Calculated properties

1. thermal atomic layer deposition of Rh on Rh(111) using (MeCp)Rh(chd) followed by N₂O, doses: 10 Pa for 2 s then 100 Pa for 10 s, with 5 s purges, chd: 1,3-cyclohexadiene: a mean-field microkinetic model on optB88-vdW//rev-vdW-DF2 (worse than guessing on published processes) (remark: this model missed its lab check; the model has no sink for the precursor's carbon, so any that stays limits growth; no growth of Rh, with solid C favoured; that may be false, as this functional puts deposition too far uphill) net growth per cycle (GPC) of Rh at 100 °C 0.00 atoms/nm²